We ran HISS on a (001) slab of low-temperature orthorhombic sodium cyanide (space group Pmmn) (film thickness 14.6 Å) and found that its CBM depth below vacuum is 1.8 eV.
When a (110) slab of CsNaMgO2 (space group C2/c) (film thickness 10.0 Å) is calculated with r2SCAN+rVV10, the CBM depth below vacuum is 0.6 eV.
When a (001) slab of MgSi2O5 (space group Cmcm) (film thickness 9.6 Å) is calculated with r2SCAN, the CBM depth below vacuum is 3.5 eV.
When a (110) slab of Li4UO5 (space group I4/m) (film thickness 4.7 Å) is calculated with PBEsol, the CBM depth below vacuum is 3.1 eV.
When an atomically thin sheet of ordered Sn0.5Ge0.5Se0.5Te0.5 (space group Pm) (1-layer) is calculated with rSCAN (remark: doubtful), the CBM depth below vacuum is 3.4 eV.
When a (100) slab of ordered In0.5Ga0.25Al0.25Te (space group I-42m) (film thickness 12.4 Å) is calculated with N12, the CBM depth below vacuum is 4.5 eV.
We ran PBEsol on a (100) slab of ordered Si0.5Ge0.25Sn0.25 (space group Ama2) (12.1 Å thick hydrogen-passivated film) and found that its CBM depth below vacuum is 3.8 eV.
When a (100) slab of ordered InP0.25As0.75 (space group Pmn2_1) (film thickness 4.3 Å) is calculated with HISS, the CBM depth below vacuum is 3.4 eV.
When the (110) surface of Zn2CdS3 (space group Cmc21) (11.7 Å film) is calculated with HSE06@PBE, the CBM depth below vacuum is 3.6 eV.
We ran HISS on a (001) slab of RbNaCdO2 (ca. 7 Å thick, in the ordered crystal's own setting, outermost Rb sites occupied by Cs) and found that its CBM depth below vacuum is 1.4 eV.
When the (100) surface of B3N2P (space group I-4m2) (5.5 Å film) is calculated with r2SCAN, the CBM depth below vacuum is 4.2 eV.
When S substituting for Cl in a sheet of LiO2Cl (1 in 8) is calculated with PBEsol (remark: doubtful), the CBM depth below vacuum is 3.2 eV.
We ran r2SCAN on the (010) surface of KTlCu2Cl4 (space group I222) (7.4 Å film) (remark: doubtful: the cells may differ in a second way, such as a distortion that only some of them made, so their differences needn't come from the stated change) and found that its CBM depth below vacuum is 3.2 eV.
When an atomically thin sheet of ordered ScOCl0.5Br0.5 (space group Pmm2) (2 ML) is calculated with rVV10 (remark: doubtful), the CBM depth below vacuum is 4.4 eV.
We ran HSE06 on a (010) slab of Ba2HfOS3 (space group Immm) (film thickness 5.0 Å) and found that its CBM depth below vacuum is 1.7 eV.
When an atomically thin sheet of Na2H6PtO6 (space group P-3) (1-layer) is calculated with rVV10, the CBM depth below vacuum is 2.2 eV.
We ran PBEsol on the (001) surface of Sr2Sn (space group Pnma) (10.0 Å film) and found that its CBM depth below vacuum is 2.4 eV.
When the (100) surface of InGaS2 (space group P21/m) (12.7 Å film) is calculated with r2SCAN+D3(BJ)-ATM, the CBM depth below vacuum is 4.1 eV.
When the (110) surface of YLuS3 (space group Cmcm) (10.7 Å film) is calculated with PBEsol, the CBM depth below vacuum is 4.6 eV.
When the (100) surface of Mg2ZnN2 (space group C2/m) (13.9 Å film) is calculated with r2SCAN+D3(BJ)-ATM, the CBM depth below vacuum is 3.4 eV.
We ran PBEsol on a (100) slab of Mg3SSe2 (space group Immm) (film thickness 7.6 Å) and found that its CBM depth below vacuum is 3.7 eV.
We ran HSEsol on a (100) slab of Sc2Se2Te (space group Immm) (film thickness 3.9 Å) and found that its CBM depth below vacuum is 3.9 eV.
When a (100) slab of BeAs2 (space group P2_1/c) (film thickness 8.4 Å) is calculated with MS2, the CBM depth below vacuum is 3.8 eV.
We ran HSE12s on a (311) slab of antifluorite magnesium silicide (film thickness 22.9 Å) and found that its CBM depth below vacuum is 3.6 eV.
When a (11-20) slab of KScSe2 (space group R-3m) (film thickness 3.9 Å) is calculated with HISS, the CBM depth below vacuum is 2.3 eV.
When the (010) surface of MgZn4Se4Te (space group Cm) (6.1 Å film) is calculated with PBEsol, the CBM depth below vacuum is 3.6 eV.
We ran mBEEF on a (101) slab of BaMg2Bi2 (space group I4/mmm) (film thickness 8.8 Å) and found that its CBM depth below vacuum is 3.5 eV.
We ran PBEsol on a (010) slab of GaAlSSe2 (space group Cc) (film thickness 23.0 Å) and found that its CBM depth below vacuum is 4.0 eV.
When the (010) surface of SnO (space group P212121) (13.6 Å film) is calculated with PBEsol, the CBM depth below vacuum is 3.8 eV. Measurements on SnO (P4/nmm) find an electron affinity of 3.8 eV (printed film about 4 nm thick, UPS).
When the (110) surface of RbIO3 (space group Pmn21) (10.9 Å film) is calculated with PBEsol, the CBM depth below vacuum is 2.9 eV.
When a (101) slab of BaSr2Fe2O6 (space group I4/mmm) (film thickness 7.6 Å) is calculated with HSE06 (remark: not the ground state; doubtful: this k-mesh is coarse for a metal), the CBM depth below vacuum is 2.5 eV.
When a (100) slab of CsCdAs (ca. 9 Å thick, in the ordered crystal's own setting, outermost As sites occupied by Bi) is calculated with PBEsol, the CBM depth below vacuum is 2.7 eV.